[r2SCAN+rVV10] Hf6RePb2 (P-62m): theoretical density = 14.23 g/cm^3, formation energy with respect to competing phases = 3 meV/atom, cohesive energy = 6.22 eV/atom, D(EF) = 0.64 per eV per atom
[DFT (r2SCAN)] BaCdPF (P4/nmm): theoretical density = 5.53 g/cm^3, formation energy with respect to competing phases = -8 meV/atom, cohesive energy = 3.89 eV/atom
[DFT (r2SCAN)] Ba5In6O14 (Cmc21): theoretical density = 5.54 g/cm^3, formation energy with respect to competing phases = 85 meV/atom, cohesive energy = 4.77 eV/atom
[DFT (r2SCAN)] Co3ZnN (Pm-3m): theoretical density = 8.27 g/cm^3, formation energy with respect to competing phases = -24 meV/atom, cohesive energy = 4.14 eV/atom, D(EF) = 0.50 per eV per atom
[DFT (r2SCAN)] HfTe (P-6m2): theoretical density = 10.84 g/cm^3, formation energy with respect to competing phases = 42 meV/atom, cohesive energy = 5.08 eV/atom, D(EF) = 0.09 per eV per atom
[DFT (r2SCAN)] Co2NiGe2 (Pmma): theoretical density = 8.71 g/cm^3, formation energy with respect to competing phases = 29 meV/atom, cohesive energy = 4.49 eV/atom, D(EF) = 0.46 per eV per atom
[DFT (r2SCAN)] In7Sn2 (P-31m): theoretical density = 7.21 g/cm^3, cohesive energy = 2.53 eV/atom, D(EF) = 0.44 per eV per atom
[hybrid DFT (HSE06)] Th3OsTe2 (Pnma): theoretical density = 10.31 g/cm^3, formation energy with respect to competing phases = 36 meV/atom